DFT results

Ni2InSn [Ama2] (at 4 GPa) was studied in PBEsol+DMFT, where its highest long-lived on-site d-electron moment in the paramagnetic (PM) phase equals 0.057 Bohr magnetons, its max. instantaneous d moment equals 0.949 Bohr magnetons and its quasiparticle mass renormalisation equals 1.280.